Calculated properties

With rev-vdW-DF2, we obtain for Ni2As2S3Se3 [R3, No. 146] (on the lattice of Ni2P2S3Se3) a density of states within about 0.2 eV of the Fermi level of 0.664 states/eV per atom.
With DFT (r2SCAN), we obtain for WS2 [P42/mnm, No. 136] a density of states within about 0.2 eV of the Fermi level of 0.562 states/eV per atom.
With DFT (r2SCAN), we obtain for CoPtNi2Si4 [Pm, No. 6] (+1% biaxial strain in the (001) plane) a density of states within about 0.2 eV of the Fermi level of 0.277 states/eV per atom, an energy relative to the unstrained cell of 2.619 meV/atom and a mean in-plane stress, positive in tension of 3.287 GPa.
With DFT (PBE), we obtain for Hf2N [P42/mnm, No. 136] (+1.2% biaxial strain in the (110) plane) a density of states within about 0.2 eV of the Fermi level of 0.423 states/eV per atom.